Computed values

titanium orthosilicate (I4₁md)
functional: PBEsol
frequency of the lowest Γ-point optical mode (negative values denote imaginary frequencies): -77.27 cm⁻¹

TiV3O8 (P2/m)
functional: revPBE
remark: doubtful: it includes the strain energy of another functional's geometry
enthalpy of formation: -2.43 eV/atom

ZnPbS₂ (R3̄m)
functional: PET-OMat-S (machine-learned potential)
Voigt–Reuss–Hill shear modulus: 10.02 GPa
modulus of elasticity (Hill average): 28.54 GPa
elastic stiffness coefficient c11: 76.59 GPa
elastic stiffness coefficient c12: 60.02 GPa
elastic stiffness coefficient c13: 46.59 GPa
elastic stiffness coefficient c33: 110.0 GPa

HfZr2CrF12 (R-3m)
functional: PBEsol
N(E) within ~0.4 eV of EF: 0.554 states/eV per atom
spin polarisation of the electronic states near the Fermi level: -2.72 %
maximum local spin moment: 3.951 Bohr magnetons